r2SCAN + SOC run on tetragonal Cs2PdBr4Cl2 [I4/mmm, No. 139] finished: Eg (r2SCAN+SOC) = 0.61 eV
r2SCAN + SOC run on triclinic C15H14N2O [P-1, No. 2] finished: Eg (r2SCAN+SOC) = 4.10 eV